Simulation summary

r2SCAN+rVV10 run on Pt (111), bare, tricarbonyl(trimethylenemethane)ruthenium adsorbed on a full inhibitor layer of 3-hexyne (bound by hexyne → C6H9* + ½ H2; 3.0 per nm²), less one molecule per cell,, 1.67 nm² cell (remark: it binds more strongly between the inhibitors) finished: shortest distance from the molecule's C to the surface's Pt = 1.97 Å, height of the precursor's Ru above the undisturbed layer's top heavy atom = -1.4 Å, net Bader charge of the adsorbed molecule = -0.11 e